{"formula": "Ta3SBr7", "sg": "Cm", "case": "600 K", "xc": "r²SCAN+rVV10", "3rd-order/2nd-order force ratio in percent for thermal displacements with classical statistics": 21, "four-phonon percentage of the total scattering rate of heat-carrying phonons": 7, "coherences' conductivity κ_C as a percentage of total lattice thermal conductivity": 4}
{"formula": "Ba(PF6)F", "sg": "P-1", "case": "holes", "xc": "r²SCAN + spin-orbit coupling", "thermoelectric power (TEP) at 300 K with doping of 1e+18 per cubic centimetre [μV K⁻¹]": 721, "thermoelectric power (TEP) at 300 K with doping of 1e+19 per cubic centimetre [μV K⁻¹]": 522, "thermoelectric power (TEP) at 300 K with doping of 1e+20 per cubic centimetre [μV K⁻¹]": 322, "thermoelectric power (TEP) at 300 K with doping of 1e+21 per cubic centimetre [μV K⁻¹]": 109}